Calculated properties

aqueous-phase attack of the OH⁻ ion that cleaves the Si–N bond of Si(NHSiH3)2(NH2)-NH2 (a cluster representing silicon nitride), explicit solvation by 3 further H2O, 1 mol dm⁻³ etchant, by an associative mechanism by ωB97M-V/C-PCM//B3LYP-D4 (remark: this method missed its lab check; ωB97M-V's Si-N barriers are far below those from measured etch rates) → Gibbs free energy barrier at 25 °C (largest rise from the reactants or any preceding minimum) 61.6 kJ mol⁻¹, log10(k_Eyring/s⁻¹) per bond at 25 °C with 1 mol/L etchant 2.0
diamond-cubic germanium (Fd-3m), Ti(Ge), total magnetization (μB): 1 for q = -1, 2 for q = -2, metastable minimum for q = -1 by hybrid DFT (HSE06) (remark: it has rearranged away from the named sites; a lower state was found; one charge would lose its carrier to a band; this level is far from its measurements; such energies were too low in their lab check) → vertical transition energy for radiative hole capture, initial charge state -2 0.78 eV
diamond cubic Si (Fd-3m), Al on Si's site next to a vacancy of Si, in the lowest form on its migration path by DFT (r2SCAN) (remark: this method missed its lab check) → algebraically smallest eigenvalue of P_ij, the elastic dipole tensor, in the 0 charge state (positive if the crystal expands) -21.1 eV, median of the three elastic dipole tensor eigenvalues for the defect with charge 0 (positive when the crystal tends to expand) -10.4 eV, elastic dipole tensor, max. principal value (q = 0, > 0 for expansion) -4.6 eV
amorphous InGaZnO4 with a low mass density of 4.75 g cm⁻³, In atom (bonded to 5 O at 2.04 to 2.29 Å), non-defective cell, melt-quench realization 7 by DFT (r2SCAN) (remark: such values missed their lab check, which had only other elements; a learned potential made the glass; the sign means little, as η is near 1) → C_Q(¹¹⁵In) 162 MHz, EFG asymmetry parameter η 0.95
Mo (Im-3m), jump of one solute V atom into a neighboring Mo vacancy, 2.73 Å jump with fractional vector 0.5, 0.5, 0.5 by DFT (r2SCAN) (remark: not checked against measurements) → migration barrier 1.38 eV
SiH3(NMe2) adsorbed on bare α-quartz SiO2(0001), closed by siloxane bridges, intact molecule, surface coverage 0.70 nm^-2 by RPBE-D3//r2SCAN+rVV10 (remark: not checked against measurements) → E_ad (negative values indicate attraction to the surface) -0.42 eV
substitutional Ti at the Si site 1.4 Å below the Si-terminated (011) surface of MnP-type RhSi, lattice parameters b < a < c by r2SCAN+rVV10 on rescaled rev-vdW-DF2 geometries (remark: the same calculation in rev-vdW-DF2 missed its lab check on pure metals) → substitution energy of Ti for Si relative to bulk Ti and bulk Si 1.09 eV, segregation energy ΔE_seg referenced to a like site 4.2 Å beneath the surface (negative values favour this site) -0.04 eV
amorphous indium-gallium oxide (1:2 In:Ga), O atom (bonded to 1 In and 2 Ga at 1.84 to 2.04 Å), non-defective cell, melt-quench realization 1 by LAK on r2SCAN geometries (remark: such values missed their lab check; a learned potential made the glass) → oxygen-17 quadrupolar coupling C_Q 4.30 MHz
H2O2/β-Ga2O3(010) adsorption system, bare surface, coverage 0.73 per nm², reacted: split into O2 (on Ga) and 2 × H (on O), 2 O-H bonds opened by r2SCAN+rVV10 (remark: the surface is metastable, as it has a lower form; other products may be lower) → reaction energy for chemisorption from the gas, with reaction at the surface (negative = exothermic) -3.40 eV
polar orthorhombic ZrO2 (space group 29) with cation-site La at 6.25% and compensating O vacancies on 1.56% of the O sublattice, biaxially strained (-2%) (001) film, one Zr30La2O63 special quasi-random supercell, monodomain state, direction 1 the long axis and direction 3 the polar axis, with P measured from fluorite by DFT (LDA) (remark: not checked against measurements) → piezoelectric stress coefficient e31 -0.43 C m⁻², piezoelectric stress coefficient e32 -1.97 C m⁻², piezoelectric stress coefficient e15 0.02 C m⁻², piezoelectric stress coefficient e24 0.92 C m⁻²
reaction AlH2(EtCp)* → AlH(EtCp)* + H* on Al/Co-terminated CoAl(110) by r2SCAN+rVV10//rev-vdW-DF2 (remark: this method puts whole depositions too far uphill; the slab's lower magnetic state isn't used) → ΔE_r (each adsorbed species calculated separately) -0.01 eV
amorphous indium-zinc oxide (5:1 In:Zn), O atom (neighbours Zn at 1.94 Å (which has 4 O), Zn at 2.14 Å (5 O), In at 2.16 Å (6 O), In at 2.17 Å (4 O); 3.04 Å from the defect) at an O vacancy (charge +1; the missing O was bonded to 4 In; nearest metals In at 1.9 Å, In at 2.1 Å, In at 2.4 Å, In at 2.9 Å and In at 3.7 Å) by DFT (r2SCAN) (remark: not checked against measurements; a learned potential made the glass; it may ionize in a larger cell; this form is never the stable one in HSE06) → Fermi contact coupling A_iso of ¹⁷O -44.1 MHz, ¹⁷O hyperfine principal value (smallest in magnitude) -34.2 MHz, ¹⁷O hyperfine coupling A_yy (intermediate-magnitude principal value) -34.4 MHz, largest-magnitude principal value of the ¹⁷O hyperfine tensor -63.9 MHz